Computed values

MoN (#221) by PBEsol => bulk modulus K 338 GPa [lab value: MoN (δ, hexagonal): bulk modulus 345 GPa]
RuRh3 (Pm-3m) by r2SCAN => density ρ 12.46 g/cm3, energy relative to competing phases 44 meV per atom, cohesion energy 5.62 eV atom⁻¹, DOS at EF 1.14 per eV per atom
Li3BiZn2O6 (#151), neutral O vacancy, μ_O at the O-rich limit by r²SCAN+rVV10 => E_form 2.22 eV
Ba2Y2O5 (Pnma) by r2SCAN => rigidity modulus 43 GPa, Young's modulus of elasticity 110 GPa